First-principles data

CrTaNb2N4 in R-3m, no. 166 by PBEsol => electron spin polarization in an energy window around EF 6.28 %